Relaxed structures from a DFT study of Mg on Si's site next to Sc on Si's site in SiC (P63mc)

They can include metastable forms and reference structures, such as a clean host or a free molecule. Learned potentials proposed many of the starting structures, and made any amorphous part.

A periodic cell (C200MgScSi198, charge +1, net moment 4 μB), relaxed in r2SCAN:
400
Lattice="15.3893 0 0 -7.6947 13.3275 0 0 0 20.1545" pbc="T T T"
Si 13.849 2.665 0.019
C 6.156 0.001 1.885
C 9.232 0 1.885
C 1.557 2.672 1.867
C 4.625 2.67 1.877
C 7.69 2.67 1.881
C 10.749 2.675 1.864
C 0.014 5.344 1.867
C 3.084 5.335 1.883
C 6.158 5.334 1.886
C 9.231 5.334 1.886
C 12.299 5.343 1.87
C -4.62 8 1.885
C -1.541 8 1.883
C 1.547 8.002 1.877
C 4.62 7.997 1.886
C 7.695 7.997 1.887
C -6.155 10.658 1.885
C -3.078 10.662 1.886
C 0.001 10.663 1.885
C 3.079 10.657 1.881
C 6.157 10.659 1.886
C -4.615 13.324 1.883
C 4.613 13.303 1.864
C 7.699 13.311 1.87
C 13.848 2.665 1.961
Si 0.055 1.745 2.507
Si 12.253 1.743 2.461
Si 3.096 1.775 2.5
Si 6.157 1.778 2.51
Si 9.218 1.777 2.507
Si 1.546 4.447 2.504
Si 4.621 4.445 2.514
Si 7.694 4.446 2.515
Si 10.77 4.45 2.508
Si -1.54 4.507 2.507
Si -3.084 7.118 2.517
Si 0.007 7.125 2.5
Si 3.082 7.111 2.514
Si 6.158 7.11 2.517
Si 9.233 7.112 2.517
Si -4.617 9.774 2.516
Si -1.539 9.777 2.513
Si 1.54 9.775 2.51
Si 4.619 9.772 2.515
Si 7.697 9.772 2.517
Si -6.151 12.429 2.517
Si -3.075 12.438 2.513
Si -0.003 12.438 2.513
Si 3.07 12.427 2.507
Si 6.16 12.434 2.508
C 12.006 1.601 4.308
C 0.207 1.671 4.342
C -1.528 4.675 4.342
C 3.146 1.767 4.389
C 6.165 1.774 4.407
C 9.189 1.771 4.405
C 1.548 4.448 4.405
C 4.624 4.446 4.413
C 7.696 4.447 4.414
C 10.777 4.445 4.412
C -3.097 7.143 4.415
C 3.084 7.113 4.413
C 6.158 7.11 4.415
C 9.233 7.112 4.415
C 0.025 7.173 4.389
C -4.615 9.775 4.413
C -1.539 9.783 4.409
C 1.541 9.783 4.407
C 4.621 9.773 4.414
C 7.697 9.772 4.415
C -6.135 12.406 4.415
C -3.07 12.435 4.409
C -0.005 12.437 4.411
C 3.05 12.404 4.405
C 6.16 12.442 4.412
Sc 13.802 2.638 4.843
Si 6.156 0 5.035
Si 1.6 2.649 4.991
Si 4.642 2.67 5.034
Si 7.676 2.676 5.041
Si 3.086 5.336 5.034
Si 6.159 5.337 5.038
Si 9.231 5.34 5.039
Si -3.078 5.373 5.038
Si 0.016 5.392 4.991
Si -4.624 8.011 5.04
Si -1.54 8.011 5.029
Si 1.555 8.017 5.034
Si 4.623 7.997 5.038
Si 7.695 7.997 5.039
Si -6.147 10.649 5.04
Si 3.078 10.641 5.041
Si -3.078 10.662 5.034
Si 0 10.663 5.035
Si 6.162 10.656 5.039
Si -7.658 13.307 5.038
Si -4.605 13.32 5.029
Si 1.527 13.321 5.037
Si 10.699 2.68 5.051
Si 4.592 13.257 5.051
C 1.748 2.552 6.845
C 0.006 5.57 6.845
C 6.16 -0.001 6.925
C 4.651 2.663 6.925
C 7.692 2.666 6.929
C 10.736 2.662 6.932
C 3.086 5.336 6.929
C 6.16 5.335 6.93
C 9.231 5.335 6.93
C 12.304 5.338 6.935
C -1.547 8.026 6.921
C 1.553 8.028 6.925
C 4.622 7.999 6.93
C 7.696 7.997 6.929
C 10.767 8.001 6.931
C -3.074 10.664 6.924
C 0.001 10.666 6.925
C 3.077 10.66 6.929
C 6.158 10.658 6.93
C 9.235 10.656 6.931
C -4.596 13.306 6.921
C 1.535 13.326 6.926
C 4.595 13.298 6.932
C 7.696 13.318 6.935
C 13.653 2.552 6.991
Mg 0.014 3.563 7.513
Si 13.838 0.847 7.596
Si 1.551 0.856 7.566
Si 4.624 0.886 7.561
Si 7.693 0.889 7.561
Si 10.764 0.884 7.567
Si 3.116 3.563 7.568
Si 6.167 3.564 7.569
Si 9.215 3.566 7.572
Si 12.269 3.565 7.596
Si -1.561 6.247 7.566
Si 1.565 6.249 7.568
Si 4.625 6.225 7.563
Si 7.694 6.225 7.563
Si 10.766 6.228 7.566
Si -3.089 8.893 7.564
Si 0.001 8.893 7.561
Si 3.092 8.89 7.569
Si 6.16 8.883 7.563
Si 9.231 8.884 7.565
Si -4.616 11.537 7.564
Si 1.538 11.55 7.561
Si 4.617 11.529 7.572
Si 7.699 11.541 7.566
Si -1.538 11.552 7.559
C 1.54 0.881 9.459
C 4.617 0.888 9.455
C 7.694 0.889 9.455
C 10.771 0.888 9.46
C 13.845 0.863 9.485
C 3.082 3.554 9.458
C 6.156 3.556 9.46
C 9.225 3.557 9.461
C 12.286 3.562 9.485
C -1.545 6.225 9.459
C 1.541 6.223 9.458
C 4.617 6.22 9.457
C 7.693 6.221 9.457
C 10.768 6.223 9.46
C -3.081 8.887 9.456
C 0 8.886 9.455
C 3.08 8.884 9.46
C 6.156 8.884 9.457
C 9.232 8.885 9.459
C -4.617 11.548 9.456
C 4.614 11.542 9.461
C 7.695 11.545 9.46
C -1.539 11.551 9.454
C 1.539 11.55 9.455
C -0.008 3.55 9.648
Si 6.156 -0.001 10.08
Si 9.231 -0.001 10.082
Si 13.821 2.649 10.089
Si 1.553 2.653 10.093
Si 4.621 2.663 10.083
Si 7.691 2.665 10.085
Si 10.758 2.665 10.094
Si 3.08 5.333 10.084
Si 6.156 5.333 10.083
Si 9.23 5.334 10.085
Si 12.302 5.338 10.093
Si -0.004 5.351 10.093
Si -4.62 7.999 10.084
Si -1.541 8.003 10.083
Si 1.538 8.001 10.083
Si 4.618 7.996 10.083
Si 7.694 7.997 10.083
Si -6.155 10.659 10.084
Si -3.078 10.663 10.082
Si -0.001 10.663 10.08
Si 3.075 10.66 10.085
Si 6.156 10.658 10.085
Si -4.613 13.323 10.083
Si 4.609 13.316 10.094
Si 7.696 13.317 10.093
C 6.155 0 11.968
C 9.231 -0.001 11.97
C 1.546 2.66 11.987
C 4.618 2.664 11.97
C 7.693 2.665 11.97
C 10.765 2.663 11.978
C 13.84 2.66 11.987
C -3.08 5.334 11.977
C -0.002 5.34 11.987
C 3.077 5.331 11.969
C 6.155 5.331 11.969
C 9.232 5.331 11.971
C -4.617 7.997 11.97
C -1.54 7.999 11.97
C 1.538 7.998 11.97
C 4.616 7.996 11.969
C 7.694 7.996 11.969
C -6.156 10.662 11.97
C -3.078 10.662 11.968
C -0.001 10.662 11.968
C 3.076 10.661 11.97
C 6.155 10.661 11.971
C -7.693 13.325 11.977
C -4.615 13.325 11.97
C 4.611 13.323 11.978
Si -0.002 1.774 12.604
Si 3.085 1.772 12.607
Si 6.156 1.776 12.6
Si 9.228 1.775 12.605
Si 12.3 1.771 12.61
Si -1.543 4.443 12.604
Si 1.54 4.443 12.603
Si 4.617 4.442 12.6
Si 7.693 4.442 12.6
Si 10.769 4.443 12.604
Si -3.079 7.111 12.604
Si -0.001 7.118 12.607
Si 3.077 7.109 12.6
Si 6.156 7.108 12.6
Si 9.233 7.109 12.601
Si -4.617 9.774 12.6
Si -1.54 9.776 12.6
Si 1.537 9.775 12.6
Si 4.616 9.773 12.6
Si 7.695 9.773 12.601
Si -6.154 12.437 12.604
Si -3.077 12.438 12.6
Si -0.002 12.438 12.599
Si 3.073 12.436 12.605
Si 6.154 12.437 12.604
C -0.001 1.776 14.498
C 3.079 1.776 14.499
C 6.155 1.776 14.493
C 9.231 1.776 14.497
C 12.308 1.775 14.502
C -1.54 4.442 14.498
C 1.538 4.443 14.497
C 4.617 4.442 14.493
C 7.694 4.442 14.493
C 10.771 4.443 14.496
C -3.078 7.109 14.497
C -0.001 7.11 14.499
C 3.077 7.109 14.493
C 6.155 7.108 14.493
C 9.233 7.109 14.494
C -4.617 9.774 14.494
C -1.54 9.774 14.494
C 1.538 9.774 14.493
C 4.616 9.773 14.493
C 7.695 9.773 14.494
C -6.155 12.439 14.497
C -3.078 12.439 14.494
C -0.001 12.439 14.493
C 3.076 12.438 14.497
C 6.155 12.438 14.496
Si 6.155 0 15.116
Si 9.231 -0.001 15.118
Si 1.539 2.665 15.119
Si 4.618 2.666 15.117
Si 7.693 2.665 15.116
Si 10.77 2.666 15.119
Si 13.849 2.665 15.119
Si -0.001 5.331 15.119
Si 3.079 5.332 15.115
Si 6.155 5.332 15.115
Si 9.232 5.332 15.115
Si 12.31 5.332 15.119
Si -4.618 7.998 15.116
Si -1.541 7.999 15.118
Si 1.539 7.998 15.117
Si 4.617 7.997 15.115
Si 7.694 7.997 15.116
Si -6.156 10.661 15.116
Si -3.078 10.662 15.117
Si -0.001 10.662 15.116
Si 3.077 10.661 15.116
Si 6.155 10.66 15.115
Si -4.616 13.325 15.118
Si 4.616 13.325 15.119
Si 7.694 13.326 15.119
C -0.001 0 17.007
C 3.078 -0.001 17.005
C 6.155 0 17.004
C 9.232 0 17.005
C 12.312 0 17.008
C -1.54 2.665 17.007
C 1.538 2.666 17.008
C 4.617 2.666 17.003
C 7.693 2.666 17.003
C 10.772 2.667 17.008
C -3.079 5.331 17.007
C 0 5.33 17.008
C 3.079 5.332 17.001
C 6.156 5.332 17.003
C 9.232 5.333 17.002
C -4.618 7.998 17.004
C -1.54 7.998 17.005
C 1.539 7.998 17.003
C 4.617 7.997 17.003
C 7.694 7.997 17.004
C -6.156 10.661 17.004
C -3.078 10.662 17.004
C 0 10.662 17.004
C 3.077 10.661 17.003
C 6.156 10.66 17.002
Si 1.54 0.888 17.633
Si 4.617 0.889 17.633
Si 7.694 0.889 17.633
Si 10.77 0.888 17.631
Si 13.851 0.891 17.637
Si -0.003 3.553 17.638
Si 3.08 3.556 17.63
Si 6.156 3.556 17.631
Si 9.23 3.557 17.629
Si 12.313 3.554 17.637
Si -1.54 6.221 17.633
Si 1.541 6.221 17.63
Si 4.618 6.22 17.632
Si 7.694 6.221 17.633
Si 10.77 6.221 17.631
Si -3.079 8.886 17.633
Si 0 8.886 17.633
Si 3.079 8.885 17.631
Si 6.156 8.884 17.633
Si 9.233 8.885 17.633
Si -4.617 11.55 17.633
Si 1.538 11.55 17.633
Si 4.617 11.547 17.629
Si 7.695 11.548 17.631
Si -1.539 11.551 17.634
C 1.54 0.888 19.527
C 4.617 0.889 19.528
C 7.694 0.89 19.528
C 10.771 0.888 19.526
C 13.851 0.891 19.538
C -0.003 3.553 19.54
C 3.082 3.558 19.522
C 6.156 3.557 19.525
C 9.228 3.559 19.522
C 12.314 3.553 19.538
C -1.539 6.221 19.527
C 1.544 6.222 19.522
C 4.619 6.221 19.527
C 7.694 6.221 19.528
C 10.768 6.222 19.524
C -3.079 8.886 19.528
C 0.001 8.885 19.528
C 3.081 8.885 19.525
C 6.156 8.884 19.528
C 9.233 8.885 19.528
C -4.617 11.55 19.528
C 4.618 11.544 19.522
C 7.695 11.546 19.524
C -1.539 11.551 19.529
C 1.539 11.55 19.528
Si 6.155 0 20.149
Si 9.232 -0.001 20.147
Si 1.546 2.667 20.141
Si 4.62 2.668 20.144
Si 7.692 2.668 20.145
Si 10.764 2.67 20.133
Si 0.005 5.337 20.141
Si 3.081 5.333 20.147
Si 6.157 5.333 20.15
Si 9.231 5.335 20.149
Si 12.306 5.338 20.143
Si -4.619 7.998 20.15
Si -1.54 7.998 20.148
Si 1.543 7.998 20.144
Si 4.619 7.997 20.15
Si -6.155 10.66 20.15
Si 0 10.662 20.149
Si 3.078 10.659 20.145
Si 6.157 10.659 20.149
Si -4.616 13.326 20.148
Si 4.616 13.318 20.133
Si 7.698 13.32 20.143
Si 7.695 7.997 20.151
Si -3.078 10.662 20.15

A periodic cell (C200MgScSi198, net moment 3 μB), relaxed in r2SCAN:
400
Lattice="15.3893 0 0 -7.6947 13.3275 0 0 0 20.1545" pbc="T T T"
Si -0.002 0.001 -0.002
Si 9.235 0.001 -0.001
Si 12.311 0.001 -0.001
Si -1.54 2.666 -0.001
Si 7.696 2.666 -0.002
Si 10.773 2.665 -0.001
Si -3.078 5.33 -0.001
Si 9.234 5.33 -0.002
C -0.001 0.001 1.887
C 3.079 0.001 1.887
C 6.156 0 1.888
C 9.235 0.001 1.888
C 12.312 0 1.889
C -1.539 2.665 1.889
C 1.536 2.668 1.881
C 4.62 2.669 1.88
C 7.696 2.666 1.887
C 10.773 2.665 1.889
C -3.077 5.329 1.888
C 0 5.329 1.884
C 3.079 5.331 1.884
C 6.157 5.33 1.885
C 9.234 5.329 1.887
C -4.617 7.996 1.888
C -1.537 7.993 1.883
C 1.542 7.995 1.881
C 4.617 7.996 1.884
C 7.694 7.992 1.88
C -6.156 10.661 1.887
C -3.076 10.661 1.887
C 0.004 10.663 1.883
C 3.08 10.663 1.884
C 6.152 10.664 1.881
Si 0 1.778 2.517
Si 3.079 1.786 2.5
Si 6.157 1.779 2.513
Si 9.235 1.777 2.519
Si 12.312 1.777 2.519
Si -1.538 4.442 2.518
Si 1.54 4.444 2.512
Si 4.618 4.444 2.513
Si 7.695 4.442 2.516
Si 10.773 4.442 2.519
Si -3.077 7.106 2.515
Si 0.004 7.105 2.509
Si 3.079 7.107 2.513
Si 6.155 7.107 2.513
Si 9.232 7.106 2.513
Si -4.615 9.772 2.516
Si -1.533 9.77 2.503
Si 1.543 9.771 2.509
Si 4.616 9.772 2.512
Si 7.687 9.768 2.5
Si -6.158 12.44 2.513
Si -3.076 12.438 2.516
Si 0.002 12.44 2.515
Si 3.079 12.439 2.518
Si 6.155 12.439 2.517
C 0.001 1.777 4.414
C 3.08 1.801 4.385
C 6.156 1.781 4.407
C 9.234 1.777 4.415
C 12.312 1.776 4.416
C -1.538 4.442 4.414
C 1.541 4.446 4.407
C 4.619 4.446 4.409
C 7.695 4.442 4.412
C 10.773 4.442 4.415
C -3.076 7.106 4.411
C 0.01 7.102 4.401
C 3.081 7.106 4.409
C 6.154 7.105 4.409
C 9.23 7.105 4.407
C -4.614 9.773 4.417
C -1.517 9.761 4.394
C 1.55 9.768 4.401
C 4.615 9.77 4.407
C 7.675 9.76 4.385
C -6.157 12.44 4.409
C -3.076 12.436 4.417
C 0.002 12.439 4.411
C 3.079 12.438 4.414
C 6.156 12.438 4.414
Si 0 0 5.038
Si 3.077 0.022 5.007
Si 6.159 0.007 5.031
Si 9.235 0 5.039
Si 12.311 0 5.039
Si -1.539 2.666 5.039
Si 1.539 2.672 5.03
Si 4.62 2.671 5.031
Si 7.696 2.667 5.036
Si 10.773 2.665 5.039
Si -3.077 5.33 5.039
Si 0.003 5.329 5.033
Si 3.08 5.331 5.035
Si 6.157 5.33 5.034
Si 9.233 5.329 5.036
Si -1.527 7.985 5.022
Si 1.544 7.994 5.033
Si 4.618 7.995 5.035
Si 7.691 7.991 5.031
Si 10.768 7.99 5.031
Si -3.058 10.65 5.028
Si 0.016 10.658 5.022
Si 3.081 10.66 5.033
Si 6.15 10.659 5.03
Si 9.214 10.652 5.007
C 3.076 0.217 6.845
C 9.044 10.555 6.845
C 6.164 0.017 6.91
C 9.238 0.001 6.93
C 12.31 0.001 6.929
C 15.386 0.002 6.931
C -1.54 2.666 6.929
C 1.531 2.693 6.919
C 4.627 2.692 6.922
C 7.699 2.67 6.925
C 10.773 2.665 6.928
C -3.077 5.327 6.93
C 0.009 5.327 6.92
C 3.081 5.333 6.924
C 6.154 5.332 6.924
C 9.232 5.325 6.925
C -1.499 7.958 6.9
C 1.549 7.991 6.922
C 4.616 7.993 6.924
C 7.677 7.975 6.922
C 10.762 7.981 6.91
C -2.856 10.534 6.893
C 0.053 10.647 6.9
C 3.086 10.656 6.92
C 6.128 10.655 6.919
Mg -4.612 11.548 7.487
Si 1.523 0.915 7.563
Si 4.634 0.908 7.563
Si 7.703 0.899 7.564
Si 10.774 0.891 7.562
Si 13.845 0.891 7.562
Si -0.007 3.559 7.562
Si 3.08 3.561 7.56
Si 6.168 3.56 7.563
Si 9.236 3.553 7.561
Si 12.31 3.552 7.562
Si -1.53 6.197 7.565
Si 1.543 6.217 7.559
Si 4.618 6.219 7.559
Si 7.695 6.206 7.563
Si 10.768 6.207 7.564
Si -3.058 8.792 7.555
Si 0.012 8.878 7.554
Si 3.082 8.883 7.559
Si 6.151 8.88 7.56
Si 9.225 8.861 7.563
Si -1.448 11.58 7.555
Si 1.563 11.554 7.565
Si 4.609 11.554 7.562
Si 7.664 11.551 7.563
C -3.072 8.647 9.377
C 0.002 8.884 9.448
C -1.33 11.665 9.377
C 1.511 0.931 9.455
C 4.619 0.893 9.459
C 7.716 0.927 9.457
C 10.777 0.891 9.455
C 13.845 0.892 9.456
C 12.311 3.549 9.455
C -0.002 3.554 9.455
C 3.08 3.558 9.455
C 6.159 3.559 9.456
C 9.235 3.553 9.455
C -1.515 6.18 9.456
C 1.543 6.217 9.454
C 4.618 6.219 9.454
C 7.692 6.214 9.456
C 10.75 6.182 9.457
C 3.082 8.883 9.454
C 6.153 8.881 9.455
C 9.231 8.881 9.459
C 1.585 11.55 9.456
C 4.616 11.552 9.455
C 7.643 11.553 9.455
C -4.874 11.699 9.547
Sc -3.09 10.669 9.957
Si 6.19 0.022 10.075
Si 9.24 0.003 10.078
Si 12.309 0.001 10.081
Si 15.379 0.006 10.081
Si 3.045 0.076 10.12
Si -1.541 2.667 10.081
Si 1.533 2.689 10.085
Si 4.621 2.673 10.083
Si 7.704 2.679 10.084
Si 10.773 2.666 10.079
Si 0.01 5.32 10.083
Si 3.08 5.334 10.08
Si 6.154 5.332 10.082
Si 9.227 5.317 10.084
Si 12.312 5.324 10.078
Si -1.53 7.957 10.071
Si 1.54 7.996 10.077
Si 4.616 7.993 10.08
Si 7.69 7.989 10.083
Si 10.771 7.956 10.075
Si 0.038 10.674 10.071
Si 3.092 10.659 10.083
Si 6.132 10.656 10.085
Si 9.151 10.653 10.12
C -0.001 0.001 11.969
C 3.075 0.023 12.002
C 6.156 0.004 11.969
C 9.234 0.001 11.968
C 12.311 0 11.969
C -1.539 2.666 11.969
C 1.538 2.674 11.974
C 4.617 2.671 11.972
C 7.695 2.67 11.972
C 10.772 2.666 11.968
C -3.079 5.331 11.968
C 0.002 5.331 11.971
C 3.078 5.333 11.969
C 6.155 5.332 11.97
C 9.23 5.329 11.972
C -1.539 7.995 11.966
C 1.538 7.997 11.967
C 4.615 7.996 11.969
C 7.69 7.994 11.972
C 10.77 7.994 11.969
C 0.002 10.662 11.966
C 3.079 10.66 11.971
C 6.148 10.658 11.974
C 9.212 10.653 12.002
C -3.087 10.668 12.114
Si 0 1.78 12.6
Si 3.078 1.793 12.617
Si 6.157 1.777 12.601
Si 9.233 1.777 12.598
Si 12.31 1.778 12.598
Si -1.539 4.445 12.598
Si 1.538 4.448 12.604
Si 4.617 4.446 12.601
Si 7.694 4.443 12.604
Si 10.772 4.443 12.598
Si -3.078 7.111 12.597
Si -0.003 7.111 12.599
Si 3.075 7.109 12.599
Si 6.153 7.106 12.601
Si 9.234 7.107 12.601
Si -4.615 9.774 12.62
Si -1.549 9.779 12.609
Si 1.535 9.775 12.599
Si 4.612 9.772 12.604
Si 7.681 9.766 12.617
Si -6.158 12.441 12.608
Si -3.078 12.438 12.62
Si -0.002 12.438 12.597
Si 3.076 12.438 12.598
Si 6.153 12.438 12.6
C 0 1.778 14.496
C 3.076 1.787 14.507
C 6.156 1.781 14.497
C 9.233 1.777 14.494
C 12.311 1.777 14.493
C -1.54 4.443 14.494
C 1.538 4.445 14.498
C 4.616 4.445 14.496
C 7.693 4.443 14.497
C 10.772 4.443 14.494
C -3.079 7.11 14.496
C 0 7.107 14.495
C 3.077 7.109 14.494
C 6.153 7.107 14.496
C 9.23 7.106 14.497
C -4.633 9.765 14.519
C -1.528 9.767 14.511
C 1.54 9.774 14.495
C 4.614 9.773 14.498
C 7.685 9.77 14.507
C -6.157 12.44 14.503
C -0.002 12.439 14.496
C 3.077 12.439 14.494
C 6.155 12.439 14.496
C -3.079 12.457 14.519
Si -0.001 0.001 15.119
Si 3.077 0.006 15.126
Si 6.155 0.005 15.124
Si 9.231 0 15.116
Si 12.31 0.001 15.116
Si -1.54 2.667 15.116
Si 1.536 2.67 15.122
Si 4.618 2.669 15.121
Si 7.694 2.666 15.117
Si 10.772 2.666 15.116
Si -3.079 5.333 15.116
Si -0.001 5.333 15.116
Si 3.077 5.333 15.118
Si 6.155 5.332 15.118
Si 9.233 5.331 15.117
Si -1.538 7.997 15.121
Si 1.537 7.997 15.116
Si 4.615 7.996 15.118
Si 7.692 7.994 15.121
Si 10.768 7.994 15.124
Si -3.079 10.663 15.109
Si 0.001 10.661 15.121
Si 3.075 10.662 15.116
Si 6.151 10.662 15.122
Si 9.228 10.659 15.126
C -0.002 0.001 17.008
C 3.074 0.003 17.014
C 6.158 0.002 17.012
C 9.234 0.001 17.006
C 12.31 0.001 17.005
C -1.54 2.666 17.005
C 1.536 2.667 17.009
C 4.617 2.667 17.009
C 7.695 2.666 17.007
C 10.772 2.666 17.005
C -3.079 5.33 17.006
C -0.001 5.331 17.006
C 3.077 5.332 17.006
C 6.155 5.331 17.006
C 9.234 5.33 17.007
C -1.54 7.994 17.01
C 1.538 7.997 17.005
C 4.616 7.997 17.006
C 7.694 7.995 17.009
C 10.772 7.993 17.012
C -3.079 10.663 17.006
C 0.001 10.664 17.01
C 3.077 10.663 17.006
C 6.153 10.664 17.009
C 9.23 10.664 17.014
Si 1.537 0.89 17.638
Si 4.617 0.889 17.637
Si 7.696 0.889 17.638
Si 10.772 0.889 17.635
Si 13.849 0.89 17.635
Si -0.002 3.555 17.635
Si 3.077 3.555 17.635
Si 6.157 3.554 17.635
Si 9.234 3.554 17.635
Si 12.311 3.554 17.635
Si -1.54 6.219 17.636
Si 1.538 6.22 17.633
Si 4.617 6.22 17.635
Si 7.695 6.218 17.635
Si 10.772 6.218 17.638
Si -3.079 8.886 17.635
Si -0.001 8.886 17.634
Si 3.077 8.886 17.633
Si 6.155 8.885 17.635
Si 9.233 8.885 17.637
Si -4.617 11.551 17.636
Si -1.54 11.551 17.635
Si 1.539 11.552 17.636
Si 4.615 11.552 17.635
Si 7.693 11.552 17.638
C 1.537 0.889 19.533
C 4.617 0.889 19.532
C 7.696 0.889 19.533
C 10.773 0.889 19.531
C 13.849 0.889 19.531
C -0.002 3.554 19.529
C 3.077 3.554 19.529
C 6.158 3.554 19.529
C 9.235 3.553 19.531
C 12.311 3.554 19.531
C -1.54 6.218 19.531
C 1.538 6.219 19.529
C 4.617 6.219 19.53
C 7.695 6.218 19.529
C 10.773 6.218 19.533
C -3.078 8.885 19.531
C 0 8.885 19.53
C 3.078 8.886 19.529
C 6.155 8.885 19.529
C 9.233 8.884 19.532
C -4.617 11.551 19.532
C -1.539 11.551 19.531
C 1.54 11.552 19.531
C 4.615 11.553 19.529
C 7.694 11.552 19.533
Si 1.536 2.667 20.148
Si 4.618 2.667 20.148
Si -0.001 5.33 20.15
Si 3.078 5.331 20.15
Si -1.539 7.995 20.148
Si 1.54 7.996 20.148
Si 4.617 7.997 20.15
Si 7.694 7.994 20.148
Si 0.001 10.663 20.148
Si 3.078 10.663 20.15
Si 6.153 10.664 20.148
Si 3.078 0 20.151
Si 6.156 0 20.152
Si 6.156 5.331 20.151
Si -4.617 7.996 20.152
Si -6.156 10.662 20.151
Si -3.078 10.662 20.151
